Computed values

With HSE, we obtain for Au2RbCsO4 (space group Amm2) (at 1 GPa) a maximum first-shell bond length around cesium of 3.064 Å and a dilatation ΔV/V of -4.736 %.
With HSE, we obtain for γ-cesium lead iodide (space group Pnma) a maximum first-shell bond length around cesium of 4.453 Å.
With r²SCAN, we obtain for Cs3H2F (space group Immm) a maximum first-shell bond length around cesium of 3.193 Å.